Si(CH3)3(N(CH3)2) adsorbed on the Mo (110) facet by detailed balance with unit sticking on optB88-vdW//rev-vdW-DF2 (remark: the same calculation in rev-vdW-DF2 missed its lab check on binding energies) => log10(k_des/s⁻¹) at 200 °C 6.2, log10(k_des/s⁻¹) at 300 °C 8.3, log10(k_des/s⁻¹) at 400 °C 9.8
Ru(dmbd)(CO)3 adsorbed on Ru(10-11), dmbd: 2,3-dimethylbutadiene by detailed balance with unit sticking on rev-vdW-DF2 (remark: this method missed its lab check on binding energies; some starts fell apart, so it may be short-lived) => log10(k_des/s⁻¹) at 200 °C -27.5, log10(k_des/s⁻¹) at 300 °C -19.1, log10(k_des/s⁻¹) at 400 °C -13.3